DFT results

Task: estimate the r²SCAN result for Ti2Nb3Ga3 (space group I4/m).
Answer: current spin polarization (I_maj − I_min)/(I_maj + I_min) 0.0 %

Task: estimate the r²SCAN result for TiRhP (space group Pnma).
Answer: current spin polarization (I_maj − I_min)/(I_maj + I_min) 0.0 %, minimum plasma frequency over all directions 1.04 eV, ωp (maximum over directions) 1.20 eV, resistivity–mean free path product 95.8 10⁻¹⁶ Ω m², ρ × λ (best axis) 87.3 10⁻¹⁶ Ω m² and ρλ along the worst axis 110.3 10⁻¹⁶ Ω m²